{"formula": "dititanium nitride (Ti2N)", "sg": "P4_2/mnm", "case": "migration of the hydrogen interstitial, no tunneling, in the fastest direction, along [001]", "xc": "PBEsol + harmonic transition-state theory on rescaled r²SCAN geometries and vibrations", "remark": "not checked against measurements; rough, as the barrier is comparable to kT", "log10 of the diffusivity in m²/s (100 °C)": -6.9, "log10 of the diffusivity in m²/s (400 °C)": -6.6, "log10 of the diffusivity in m²/s (800 °C)": -6.4, "activation energy of diffusion (Arrhenius slope at 400 °C) [eV]": 0.05, "log10 of the diffusion prefactor D0 in m²/s (400 °C)": -6.2}
{"formula": "(10-10)-oriented 180° domain wall in SiC with the wurtzite structure", "case": "the zigzag inversion boundary IDB*, at -2% biaxial strain across the polar axis", "xc": "PBEsol", "remark": "not checked against measurements", "wall energy [mJ/m²]": 527, "barrier for the whole wall to move one step [mJ/m²]": 1038.8, "change in polarization across the wall [μC/cm²]": 400.1}
{"formula": "amorphous InGaZnO4 quenched at 3 K/ps", "case": "O atom (bonded to 3 In and 1 Ga; 2.52 Å from the defect) at an O vacancy holding one H (charge -1; as H on metal; the missing O was bonded to 2 In and 1 Ga; nearest metals Ga at 1.7 Å, In at 1.8 Å, In at 2.2 Å, Ga at 3.3 Å and Zn at 3.5 Å)", "xc": "r2SCAN", "remark": "not checked against measurements; a learned potential made the glass; it may ionize in a larger cell; metals trap two of the electrons, and in HSE06 such forms are almost never as stable as charge +1; without the cell's charged background, about 0.2 eV higher per unit of positive charge; with the core hole its sign may differ", "initial-state O 1s binding-energy shift (relative to its element's mean in the defect-free film) [eV]": -0.15, "initial-state O 1s binding-energy shift (relative to the same atom without the defect) [eV]": -0.37}
{"formula": "the reaction NbCp(CO)* → Nb(CO)* + (Cp)* on Si-terminated NbSi2(10-12)", "xc": "rev-vdW-DF2", "remark": "the surface itself rearranges; the barrier may be too low, as DFT didn't follow the whole path", "Nb-C distance in the transition state (breaking bond) [Å]": 3.36, "magnitude of the transition state's imaginary frequency (rigid slab) [cm-1]": 28, "net Bader charge on the adsorbate in the transition state [e]": -1.45, "zero-point correction to the forward barrier [eV]": -0.10}
{"formula": "adsorbate-free Ge(100)-p(2×2), buckled dimers", "case": "etch step CCl4(g) → CCl3 (on 1 Ge) + Cl (on 1 Ge) (CCl4 breaking its C-Cl bond), 1.28 nm² cell", "xc": "rev-vdW-DF2//r²SCAN+rVV10", "remark": "not checked against measurements", "activation barrier (from the adsorbed state) [eV]": 0.11, "transition-state energy (relative to the separated reactants) [eV]": -0.30, "reverse barrier [eV]": 2.22, "overall barrier (largest rise from any state to a later one) [eV]": 0.11}
{"formula": "Ru(0001)-p(2×2)-O (θ = 1/4, hcp sites)", "case": "surface Ru atom (bonded to 9 Ru, and to S of the adsorbate; 1.2 Å below the adsorbate-free surface's top heavy atom) beside intact adsorbed EtSH, coverage 0.99 per nm²", "xc": "r²SCAN on r²SCAN+rVV10 geometries", "Bader charge of Ru (ground state) [e]": 0.04, "Bader charge of Ru (with the core hole, counting its charge) [e]": -0.25}
{"formula": "amorphous SiO2 with 4.1 OH/nm²", "case": "reaction O-H* + Zr(NMe2)4 → O-Zr(NMe2)3* + HNMe2 (Zr(NMe2)4 = tetrakis(dimethylamido)zirconium) at a full inhibitor layer of bis(dimethylamino)dimethylsilane (bound by SiMe2(NMe2)2 + H* → SiC4H12N* + C2H7N; 2.1 per nm²), less one molecule per cell,, 1.45 nm² cell, gas at 10 Pa", "xc": "transition-state theory on HSE06-D3(BJ)//r²SCAN+rVV10", "remark": "not checked against measurements; an upper limit; one patch of a glass that a learned potential made; the reference layer relaxed to a lower form; the slab has a lower form; with estimated vibrations", "log10 of the net rate per site in s⁻¹, ignoring competing reactions (150 °C)": 4.2, "log10 of the net rate per site in s⁻¹, ignoring competing reactions (250 °C)": 4.1, "log10 of the net rate per site in s⁻¹, ignoring competing reactions (350 °C)": 4.1}
{"formula": "process e⁻ + Ir(CO)(PF3) → Ir(CO)⁻ + PF3 (DEA, gas phase)", "xc": "B2GP-PLYP-D3(BJ)//ωB97X-D3(BJ)", "remark": "not checked against measurements; includes a large, rough spin-orbit shift", "thermochemical threshold energy at 0 K [eV]": 0.45}
{"formula": "monoclinic hafnium dioxide", "case": "fluorine-nitrogen pair (F(O)–N(i)), in its lowest form at each charge", "xc": "r2SCAN", "remark": "the pair may not be bound; not checked against measurements", "relaxation volume (charge +2, Fermi level at the valence band top) [Å³]": 3.4, "relaxation volume (charge +2, Fermi level at the conduction band bottom) [Å³]": 5.1, "slope of the formation energy with tensile biaxial strain in the (001) plane (charge +2, Fermi level at the valence band top) [meV/%]": -63, "slope of the formation energy with tensile strain under uniaxial stress along [100] (charge +2, Fermi level at the valence band top) [meV/%]": 24}
{"formula": "gaseous AsH2(OMe)⁺", "case": "doublet, cation of: methoxyarsine", "xc": "ωB97X-D3(BJ)", "As-H distance (center to ligand) [Å]": 1.510, "As-O distance [Å]": 1.704, "H-As-H angle [degrees]": 110, "smallest H-As-O angle [degrees]": 102, "largest H-As-O angle [degrees]": 108}
{"formula": "diamond cubic Si", "sg": "Fd-3m", "case": "Zn on Si's site next to Zn on Si's site, charge 0, spin 1, about D3d symmetry, nucleus: Si with 4 Si at 2.35 to 2.36 Å, 3.8 Å from the atom with the most spin, mean of 12 alike", "xc": "HSE06", "remark": "the ground state is unsure; probably depends on the cell's size; the isotropic part lacks core polarization", "isotropic ²⁹Si hyperfine coupling a [MHz]": -1.98, "axial ²⁹Si hyperfine coupling b (A∥ = a + 2b) [MHz]": -1.44}
{"formula": "clean Mo(110) surface", "case": "C atom (bonded to 3 H and C) of intact adsorbed Si(nPr)Cl3, coverage 0.89 per nm²", "xc": "r²SCAN ΔSCF on r²SCAN+rVV10 geometries", "remark": "its lab check passed, but had no case like this; at best metastable, as a reacted form is lower", "core-level C 1s binding energy (from the Fermi level, calibrated to one measured line) [eV]": 284.88}
{"formula": "vacancy of Se beside a vacancy of Se across the layer in free-standing monolayer SnSe (puckered)", "xc": "rev-vdW-DF2", "remark": "depends on the cell's size; not checked against measurements", "binding energy (positive if they attract) (between neutral defects) [eV]": 0.15}
{"formula": "acid–base equilibrium [Ti(OH)(H2O)5]²⁺ ⇌ H⁺ + [Ti(OH)2(H2O)4]⁺ in aqueous medium", "xc": "ωB97M-V/C-PCM//B3LYP-D4 with no outer waters and a literature proton hydration energy", "remark": "the same calculation in ωB97M-V/SMD missed its lab check", "pKa at 25 °C": -1.7}
{"formula": "α-titanium silicocarbide", "case": "r2SCAN structure", "xc": "PBEsol + Boltzmann transport with a constant mean free path", "remark": "the same calculation in r2SCAN missed its lab check", "ordinary weak-field Hall coefficient at 295 K (negative if electron-like) (field along a) [×10⁻¹⁰ m³/C]": -3.37, "ordinary weak-field Hall coefficient at 295 K (negative if electron-like) (field along c) [×10⁻¹⁰ m³/C]": 2.42, "ordinary weak-field Hall coefficient at 295 K (negative if electron-like) (averaged over directions) [×10⁻¹⁰ m³/C]": -1.44}
{"formula": "adsorbed CH3CH2C on the Ni-terminated (100) surface of δ-Ni2Si (axis convention b < a < c)", "xc": "rev-vdW-DF2", "remark": "this method missed its lab check", "formation energy (against CH4(g) and H2(g)) [eV]": 2.53}
{"formula": "RhF5* + AlH3F* → RhHF5* + AlH2F* on RhAl(110) (Al/Rh termination)", "xc": "r²SCAN+rVV10//rev-vdW-DF2", "remark": "the same calculation in rev-vdW-DF2 missed its lab check; only an estimate, as no saddle converged; further bonds break past the saddle; the top lies below the separated reactants or products", "activation barrier from the separately adsorbed reactants [eV]": 1.57}
{"formula": "amorphous 3:1:1 indium-gallium-zinc oxide", "case": "In atom (bonded to 5 O and 1 H; to 6 O without the defect; 1.92 Å from the defect) at an O vacancy holding two H (charge 0; as two H on metals; the missing O was bonded to 3 In and 1 Ga; nearest metals Ga at 1.8 Å, In at 2.3 Å, In at 2.7 Å, In at 2.7 Å and In at 3.4 Å)", "xc": "r2SCAN", "remark": "such values missed their lab check, which had only other elements; a learned potential made the glass", "quadrupole coupling C_Q of ¹¹⁵In [MHz]": 175, "field-gradient asymmetry η": 0.33}
{"formula": "zinc(II) oxide (ZnO)", "case": "vacancy-vacancy pair (V(O)–V(Zn)), charge +2, spin 1, about Cs symmetry, nucleus: Zn with 4 O at 1.90 to 2.00 Å, 4.69 Å from the atom with the most spin", "xc": "HSE06", "remark": "the isotropic part lacks core polarization", "isotropic ⁶⁷Zn hyperfine coupling a [MHz]": -1.94, "axial ⁶⁷Zn hyperfine coupling b (A∥ = a + 2b) [MHz]": 0.20}
{"formula": "an adatom of Pd on free-standing monolayer 2H-MoS2", "xc": "r²SCAN+rVV10", "remark": "not checked against measurements", "formation energy when neutral (from fcc Pd) [eV]": 1.77}
{"formula": "gas-phase ion-pair formation e⁻ + WOCl4(OMe2) → WOCl3(OMe2)⁺ + Cl⁻ + e⁻", "xc": "B2GP-PLYP-D3(BJ)//ωB97X-D3(BJ)", "remark": "not checked against measurements", "thermochemical threshold energy at 0 K [eV]": 6.67}
{"formula": "clean α-Al2O3(0001) surface", "case": "etch step CHF3(g) → CF2 (near the surface, with no covalent bond to it) + F (on 1 Al) + H (on 1 O) (CHF3 breaking its C-F bond), 1.37 nm² cell", "xc": "r²SCAN+rVV10", "remark": "not checked against measurements", "activation barrier (from the adsorbed state) [eV]": 0.61, "transition-state energy (relative to the separated reactants) [eV]": -0.23, "reverse barrier [eV]": 0.03}
{"formula": "Pca2₁ ZrO2 with 9.38% Ti on the cation sites", "case": "stress-free, one quasi-random Zr29Ti3O64 cell, uniform polarization reversal through the tetragonal structure", "xc": "PBEsol", "remark": "not checked against measurements", "switching barrier [meV per formula unit]": 34.1, "energy of the reversed state relative to the start, with the dopants left in place [meV per formula unit]": 3.8, "spontaneous polarization (half the charge switched along c) [μC/cm²]": 51.6}
{"formula": "tetragonal magnesium difluoride", "case": "phosphorus incorporated on the magnesium sublattice (P(Mg))", "xc": "r2SCAN", "unpaired electrons (charge +3)": 0.0, "unpaired electrons (charge +1)": 0.0, "unpaired electrons (charge 0)": 1, "unpaired electrons (charge -1)": 0.0, "unpaired electrons (charge -2)": 1, "unpaired electrons (charge -3)": 0.0}
{"formula": "bare (100) face of TiN", "case": "bis(tert-butylimido)bis(dimethylamido)molybdenum adsorbed on a full inhibitor layer of ethanol (bound by EtOH → C2H5O* + ½ H2; 6.7 per nm²), less one molecule per cell,, 1.78 nm² cell", "xc": "r²SCAN+rVV10", "remark": "not checked against measurements", "molecular adsorption energy (negative if bound) [eV]": -0.71}
{"formula": "inward diffusion of O at the Al/Ni-terminated NiAl(110) surface", "case": "the most weakly bound atom of an adsorbed layer of 10.0 O atoms/nm² (7 per cell), with the others left on the surface, from its most stable site up to 2.15 Å deep to that 2.15 to 4.3 Å deep", "xc": "BEEF-vdW + harmonic transition-state theory on rescaled rev-vdW-DF2 geometries and vibrations", "remark": "not checked against measurements", "log10 of the rate constant in s⁻¹ (200 °C)": -2.7, "log10 of the rate constant in s⁻¹ (300 °C)": 0.0, "log10 of the rate constant in s⁻¹ (400 °C)": 1.9}
{"formula": "O-deficient, N-doped tetragonal Hf0.5Zr0.5O2 (P42/nmc) with 6.25% N on anion sites and 3.12% compensating vacancies on O sites", "case": "stress-free, one quasi-random Hf16Zr16O58N4 cell", "xc": "r²SCAN+rVV10", "mean Bader charge of Hf [e]": 2.72, "mean Bader charge of Zr [e]": 2.66, "mean Bader charge of O [e]": -1.36, "mean Bader charge of N [e]": -1.77}
{"formula": "amorphous 2:1:1 indium-gallium-zinc oxide", "case": "Zn atom (bonded to 4 O; 3.53 Å from the defect) at interstitial H (charge +1; as a hydroxyl; nearest metals Ga at 2.5 Å, In at 2.7 Å, In at 3.0 Å, In at 3.3 Å and Zn at 3.5 Å)", "xc": "r2SCAN", "remark": "such values missed their lab check; a learned potential made the glass", "quadrupole coupling C_Q of ⁶⁷Zn [MHz]": 26.3, "field-gradient asymmetry η": 0.75}
{"formula": "pair of neutral Ru and Hg atoms in vacuum", "case": "lowest electronic state found, relative to the separate atoms", "xc": "scalar-relativistic PBE0", "remark": "not checked against measurements", "interaction energy (2.6 Å apart) [eV]": -0.202}
{"formula": "gas-phase dissociative electron attachment e⁻ + As(tBu)Cl2 → As(tBu)Cl + Cl⁻", "xc": "r²SCAN-D4//ωB97X-D3(BJ)", "remark": "not checked against measurements", "thermochemical threshold energy at 0 K [eV]": -0.22}
{"formula": "gaseous Al(CH3CH(CH2)CH3)I2", "case": "10 Pa in 100 Pa of N2", "xc": "unimolecular rate theory on r²SCAN-D4//PBE0-D3(BJ)", "remark": "the same calculation in ωB97M-V missed its lab check on main-group rates", "log10 of the total one-step unimolecular decomposition rate in s⁻¹ (100 °C)": -1.2, "log10 of the total one-step unimolecular decomposition rate in s⁻¹ (200 °C)": 1.7, "log10 of the total one-step unimolecular decomposition rate in s⁻¹ (300 °C)": 3.6, "log10 of the total one-step unimolecular decomposition rate in s⁻¹ (400 °C)": 4.9, "temperature at which the total one-step unimolecular decomposition rate reaches 0.01 s⁻¹ [°C]": 80}
{"formula": "gas-phase DI channel e⁻ + MoOBr4 → 2e⁻ + MoOBr3⁺ + Br", "xc": "r²SCAN-D4//ωB97X-D3(BJ)", "remark": "not checked against measurements", "thermochemical threshold energy at 0 K [eV]": 9.76}